Computed values

orthorhombic AuBaSi (space group No. 51)
functional: PBEsol
remark: without LO-TO splitting
highest zone-center phonon frequency: 400 cm⁻¹

orthorhombic Pb2S2Se2Ti (space group No. 42), in the unit cell of Cd2TiSe2S2
functional: PET-OMat-S (machine-learned potential)
remark: without LO-TO splitting
highest zone-center phonon frequency: 395 cm⁻¹